1. Na<sub>4</sub>ZnSb<sub>2</sub> (space group R-3m, No. 166): DFT (PBEsol) volume per atom 31.7 Å³ per atom
2. VFeRhPt (space group Pmmm, No. 47): DFT (PBEsol) (remark: doubtful) volume per atom 13.1 Å³ per atom
3. CaPb<sub>2</sub>TeO<sub>6</sub> (space group C2/m, No. 12): DFT (PBEsol) volume per atom 14.2 Å³ per atom
4. Ba2SrO3 (space group Cmcm), at 1.5 GPa: rigid-ion Morse (force field) volume per atom 19.2 Å³ per atom
5. In<sub>2</sub>Al<sub>2</sub>As<sub>3</sub>Sb (space group R3m, No. 160): PET-OMat-S (machine-learned potential) volume per atom 28.0 Å³ per atom
6. Ga7P4As3 (space group R3m): PET-OMAD-S (machine-learned potential) volume per atom 21.2 Å³ per atom
7. HfPdAuGa (space group F-43m): DFT (LDA) volume per atom 16.2 Å³ per atom
8. CsBrF<sub>2</sub> (space group R-3m, No. 166), (0001)-plane biaxial strain: -0.75%: MACE-MPA-0 (machine-learned potential) volume per atom 24.8 Å³ per atom
9. InGeSb (space group P2<sub>1</sub>3, No. 198): DFT (r2SCAN) volume per atom 27.1 Å³ per atom
10. BaNiF<sub>6</sub> (space group R-3m, No. 166): optB88-vdW volume per atom 13.7 Å³ per atom
11. Hf<sub>2</sub>Zr<sub>2</sub>CN<sub>3</sub> (space group P3m1, No. 156): SevenNet-l3i5 (machine-learned potential) volume per atom 12.3 Å³ per atom
12. Na2SrPbCl6 (space group R3): DFT (r2SCAN) volume per atom 28.6 Å³ per atom
13. InGa<sub>2</sub>BAs<sub>4</sub> (space group R3m, No. 160), (0001)-plane biaxial strain: -1.6%: DFT (r2SCAN) volume per atom 21.3 Å³ per atom
14. LaPdAuAg (space group R3m, No. 160): DFT (r2SCAN) volume per atom 22.3 Å³ per atom
15. Ag<sub>5</sub>Cu<sub>3</sub> (space group P4/mmm, No. 123), +1.5% [110] uniaxial strain: EAM (force field) volume per atom 15.1 Å³ per atom
16. Hf<sub>2</sub>TaVC<sub>4</sub> (space group I4/mmm, No. 139): DFT (r2SCAN) volume per atom 11.3 Å³ per atom
17. ZrTiNb2Si2 (space group P4mm): DFT (PBEsol) volume per atom 17.0 Å³ per atom
18. MnFeAgAl<sub>3</sub> (space group I4/mmm, No. 139): hybrid DFT (HSE06) (remark: doubtful) volume per atom 14.7 Å³ per atom
19. SnGe<sub>3</sub>S<sub>2</sub>Se<sub>2</sub> (space group R3m, No. 160), pressure: 3 GPa: DFT (LDA) volume per atom 20.2 Å³ per atom
20. MgZn5 (space group P-6m2): DFT (PBEsol) volume per atom 15.2 Å³ per atom
21. KRbLaYTe<sub>4</sub> (space group P2/m, No. 10): DFT (r2SCAN) volume per atom 38.7 Å³ per atom
22. Zn<sub>6</sub>HfO<sub>8</sub> (space group Fm-3m, No. 225): DFT (PBEsol) volume per atom 10.6 Å³ per atom
23. Mg<sub>4</sub>Ga<sub>4</sub>P<sub>3</sub>N (space group I4mm, No. 107): PET-OMAD-S (machine-learned potential) volume per atom 17.6 Å³ per atom
24. BaNiAs<sub>2</sub> (space group Cmcm, No. 63): DFT (r2SCAN) volume per atom 21.6 Å³ per atom